Within B2GP-PLYP-D3(BJ)//ωB97X-D3(BJ), the gas-phase ion-pair formation e⁻ + AlH(CF3) → AlH⁺ + CF3⁻ + e⁻ (remark: not checked against measurements) is found to have a thermochemical threshold energy at 0 K of 8.33 eV. Within DD-RSH-CAM, Ti on Si's site in 4H-SiC in P63mc (on the 2a site with 4 C neighbours at a mean 1.88 Å) (remark: this method missed its lab check) is found to have a highest stable charge of 0.00 e and a lowest stable charge of -1 e. An O atom (bonded to 1 In, 1 Ga and 2 Zn; 3.10 Å from the defect) at an O vacancy holding one H (charge +1; as H on metal; the missing O was bonded to 3 In; nearest metals In at 1.9 Å, In at 2.1 Å, In at 2.1 Å, Zn at 3.2 Å and Zn at 3.4 Å) in InGaZnO4 (amorphous, low density, 4.75 g/cm³) was studied in LAK on r2SCAN geometries (remark: such values missed their lab check; a learned potential made the glass), where its quadrupole coupling C_Q of ¹⁷O equals 3.53 MHz. the C54 TiSi2(001)/TiSi2(001) interface with 3.4 Cl atoms/nm² (named from the bottom of the stack upward, close-packed rows mutually parallel, a and c taken as the shortest and longest axes) was studied in LAK + Landauer transport (remark: the same calculation in r2SCAN missed its lab check on sharp joins of pure metals; an idealized interface), where its specific resistance equals 2.02 fΩ m², its mean electron reflection probability equals 52.3 % and its Landauer conductance per area equals 0.2589 ×10¹⁵ S/m². a 6-atom Rh cluster on bare NiAl(110) (lowest form found, unreacted with the surface) was studied in RPBE (remark: the same calculation in r2SCAN+rVV10 missed its lab check; a larger cell may hold a lower, longer shape), where its binding energy per atom against isolated adatoms (positive if bound) equals 0.38 eV, its energy to detach one atom as an isolated adatom equals 0.70 eV, its energy per atom relative to the bulk metal equals 0.50 eV, its binding energy per atom against free atoms (positive if bound) equals 4.48 eV, its energy to split into adsorbed clusters of 4 and 2 atoms equals 0.91 eV and its energy to split into adsorbed clusters of 3 and 3 atoms equals 0.73 eV. the gas-phase dissociation SnMe3(OCH2CF3) → SnMe3 + OCH2CF3 was studied in B2GP-PLYP-D3(BJ)//ωB97X-D3(BJ) (remark: not checked against measurements), where its bond dissociation energy at 0 K equals 3.81 eV. Within rev-vdW-DF2, the Na adatom defect in free-standing monolayer phosphorene (remark: depends on the cell's size; not checked against measurements) is found to have a binding energy of the free neutral atom to the sheet (positive if bound) of 1.52 eV. Within HSE06 hybrid DFT, interstitial B in monoclinic HfO2 in P21/c (charge 0, spin 1/2, about C1 symmetry, nucleus: Hf with 7 O at 2.10 to 2.21 Å and 1 B at 2.36 Å, 2.36 Å from the atom with the most spin) (remark: hardly checked against measurements for such a metal; this charge is never the stable one; the orbital term is left out, and may be large; the isotropic part lacks core polarization) is found to have an isotropic ¹⁷⁷Hf hyperfine coupling a of -20.6 MHz and an axial ¹⁷⁷Hf hyperfine coupling b (A∥ = a + 2b) of 9.03 MHz. Within PBEsol on HSE06 geometries, the vacancy-O pair (VN–ON) in wurtzite aluminium nitride in P6_3mc, #186 (charge +1, spin 1/2, about Cs symmetry, nucleus: Al with 3 N at 1.88 to 1.92 Å, 2.92 Å from the atom with the most spin) is found to have a quadrupole coupling eQVzz/h of ²⁷Al of 8.99 MHz and a net spin on the atom (in its Voronoi cell) of 0.099 electrons. Within binary-encounter-Bethe (BEB) theory on Hartree-Fock orbitals with an ωB97M-V threshold, gaseous Mo(C2Me2)(CO)4 (name: (2-butyne)tetracarbonylmolybdenum) (remark: not checked against measurements; Hartree-Fock's electronic state may differ from DFT's) is found to have a peak total electron-impact ionization cross section of 24.3 Å² and an electron energy at the peak of the ionization cross section of 84 eV. Within r2SCAN+rVV10, acetic acid adsorbed on Si0.5Ge0.5(100)-(2×1), with one H on each dimer atom (coverage 0.82 per nm², intact) (remark: not checked against measurements; one random arrangement of the alloy; at best metastable, as a reacted form is lower in r2SCAN+rVV10) is found to have an adsorption energy (negative if bound) of -0.38 eV. Within PBEsol (partly with r2SCAN force constants) + T-matrix and Boltzmann transport, interstitial F in wurtzite ZnO in P63mc (charge -1, no free-carrier scattering, 1e20 defects/cm³) (remark: the same calculation in r2SCAN missed its lab check on dopants that give free carriers; the defect's scattering is probably a little low; the longest shear waves are probably too slow) is found to have a mean phonon-defect scattering rate from the force-constant change alone (0.5 THz) of 0.034 ns⁻¹ and a mean phonon-defect scattering rate from the force-constant change alone (1 THz) of 0.48 ns⁻¹. Within DD-PBE0 on HSE06 geometries, a Hf vacancy (VHf) in zircon-type hafnium(IV) silicate (charge +2, spin 1, about C2 symmetry, nucleus: O with 1 Si at 1.60 Å and 2 Hf at 2.14 to 2.29 Å, 2.78 Å from the atom with the most spin, mean of 2 alike) (remark: the state is in doubt) is found to have an isotropic ¹⁷O hyperfine coupling a of -0.77 MHz, an axial ¹⁷O hyperfine coupling b (A∥ = a + 2b) of -2.11 MHz, a quadrupole coupling eQVzz/h of ¹⁷O of -2.91 MHz and a net spin on the atom (in its Voronoi cell) of 0.021 electrons. a 5-atom Bi cluster on W(110) (lowest form found, unreacted with the surface) was studied in RPBE (remark: the same calculation in r2SCAN+rVV10 missed its lab check), where its binding energy per atom against isolated adatoms (positive if bound) equals -0.10 eV, its binding energy per atom against free atoms (positive if bound) equals 3.68 eV and its energy to split into adsorbed clusters of 3 and 2 atoms equals -0.05 eV. Within r2SCAN meta-GGA, zinc blende Al0.67Sc0.33N doped with 8.33% Ga on the cation sites (σ = 0, single SQS configuration, Al28Sc16Ga4N48) (remark: not checked against measurements) is found to have an energy relative to the wurtzite phase of 94.9 meV per formula unit. the gas-phase reaction BiH → Bi + H was studied in PBE0-D3(BJ) (remark: not checked against measurements; spin-orbit coupling is treated only roughly), where its bond dissociation enthalpy at 298 K equals 206.9 kJ/mol and its reaction entropy at 298 K and 1 bar equals 87 J/(mol K).